Formula	Symmetry	Case	Theory	Result
Cd5MgS5Se (10-10) surface	P31m	6.2 Å film	r2SCAN	mean distance to the nearest neighbour 2.473 Å; distance between the film's outermost nuclei 4.452 Å; shortest distance between two atoms 2.442 Å
MgO	Fm-3m	neutral O vacancy, 32-atom cell, O-rich	PBEsol	defect formation energy 6.82 eV